Simulation summary

NaLiSc2Te4 [I-4, no. 82]
functional: mBEEF
remark: doubtful
hole mass (harmonic mean over directions): 2.840 m_e

PtNiCu6 [P4/mmm, no. 123]
functional: DFT (r2SCAN)
phonon-limited resistivity at 300 K: 3.6 μΩ cm

CaTi2Au3 [P4/mmm, no. 123]
functional: DFT-PBEsol
lowest optical phonon at the zone centre (negative if imaginary): 51.24 cm⁻¹

KZrAsO5 [C2/c]
functional: r2SCAN+D3(BJ)-ATM
remark: doubtful
hole mass (harmonic mean over directions): 0.787 m_e